DFT results

HSE predicts that O vacancy near the amorphous La$_{2}$O$_{3}$/amorphous HfO$_{2}$ interface (5.2 Å from interface 2 in a-HfO$_{2}$, coordinated by 3 Hf) (remark: one site in one model; this method missed its lab check) has an isotropic 177Hf hyperfine splitting constant of the atom bearing the most spin density, in the -1 charge state of 130.6 MHz.

HSE gives an O vacancy near the interface of HfO2 on Ga-terminated GaAs(001) (2.3 Å into the amorphous HfO2 from interface 2, the lower cation-terminated (001) face of GaAs against HfO2, at a site bonded to 3 Hf) (remark: one site in one model; the defect moves or rebonds away from this site; a charge may be bound only by the small cell; this method missed its lab check) an isotropic 177Hf hyperfine splitting constant of the atom bearing the most spin density, in the +1 charge state of 177.2 MHz.

HSE predicts that an O vacancy near the interface of orthorhombic HfO2(100) on amorphous SiO2 (1.8 Å into the orthorhombic HfO2 from interface 1, at a site bonded to 3 Hf) (remark: one site in one model; this method missed its lab check) has an isotropic 177Hf hyperfine splitting constant of the atom bearing the most spin density, in the +1 charge state of 167.4 MHz.